Computed values

Crystal & Symmetry & Case & Theory & Remark & Substitution energy E_sub [eV] \\
\hline
Mg3Nb6O11 (magnesium niobium oxide) & P-3m1 & silicon on the oxygen site (Si_{O}) (next to 1 Mg and 3 Nb), 1 in 22 & r2SCAN & - & 8.2 \\
Ge7S3SeTe3 & P1 & antimony on the germanium site (Sb_{Ge}) (next to 1 S and 2 Se), 1 in 14 & BEEF-vdW & doubtful & 0.3 \\
ZrSi2O6 & C2/c & sulfur on the oxygen site (S_{O}) (site 3 of 3), 1 in 24 & HSE06 & - & 4.2 \\
Sc5GeS5 & C2/m & chlorine on the sulfur site (Cl_{S}) (site 2 of 3), 1 in 20 & SevenNet-0 (machine-learned potential) & - & 0.3 \\
Pb4CdSe2Te3 & Cm & P substituting for Se (next to 3 Cd and 3 Pb), 1 in 6 & r2SCAN & - & 2.0 \\
Sc3Te4 (scandium telluride) & Cmmm & lanthanum on the scandium site (La_{Sc}) (site 1 of 2), 1 in 12 & r2SCAN & - & -0.3 \\
C & R-3m & silicon substitutional (Si_{C}) (site 1 of 2), 1 in 64 & r2SCAN & doubtful: it includes the strain energy of another functional's geometry & 4.1 \\
KLiCu2Br4 & I222 & Zn substituting for Li, 1 in 4 & HSE06 & doubtful: it includes the strain energy of another functional's geometry & 3.7 \\